First-principles data

compound; case; functional; remark; quadrupole coupling C_Q of ¹⁷O [MHz]
InGaZnO4 in the amorphous phase; "O atom (bonded to 3 In; 3.19 Å from the defect) at interstitial H (charge -1; as a hydroxyl; nearest metals Zn at 2.6 Å, Ga at 2.7 Å, In at 2.7 Å, Zn at 2.8 Å and Ga at 2.8 Å)"; LAK on r2SCAN geometries; "such values missed their lab check; a learned potential made the glass; metals trap two of the electrons, and in HSE06 such forms are almost never as stable as charge +1"; 4.93